DFT results

Compound  Space group  Case  Method  Remark  Result
trigonal Al6P5As  P3m1  (0001)-plane biaxial strain: -1%  GFN1-xTB (tight binding)  -  ΔE vs. the undeformed cell 2.049 meV/atom; half-trace of the in-plane stress tensor (compression negative) -1.573 GPa
NaCrO2  C2/m  +1.5% biaxial strain in the (001) plane  GGA-PBEsol  -  longest Na–neighbour distance in the first coordination sphere 2.358 Å; (001) out-of-plane strain -0.908 %
orthorhombic Co3NiSi8  Pmmm  +3% axial strain in the [001] direction  GFN1-xTB (tight binding)  -  ΔE vs. the undeformed cell 4.098 meV/atom; axial stress under uniaxial loading (tensile positive) 3.369 GPa
tetragonal RbCuAlN2  P-4m2  (001)-plane biaxial strain: -1%  GGA-PBE  doubtful  (001) out-of-plane strain 0.561 %